Simulation summary

Formula & Case & Functional & Remark & ¹⁷O C_Q [MHz] \\
\hline
a-InGaZnO$_{4}$ obtained at a quenching rate of 3 K ps⁻¹ & O atom (bonded to 2 In and 1 Zn; 3.97 Å from the defect) at interstitial H (charge -1; as H on metal; nearest metals Zn at 1.6 Å, Ga at 2.0 Å, Zn at 2.2 Å, Zn at 2.8 Å and Ga at 2.9 Å) & HSE06 on r2SCAN geometries & such values missed their lab check; a learned potential made the glass; usually not the lowest form at this charge & 4.51 \\